Rh5Pt4 in I4/mmm, +1.5% uniaxial strain along [110] by r2SCAN meta-GGA -> mean density of states in a window of roughly ±0.2 eV centred on EF 1.698 states/eV per atom, strain energy 2.556 meV per atom, longitudinal stress in uniaxial tension (+) or compression (−) 3.804 GPa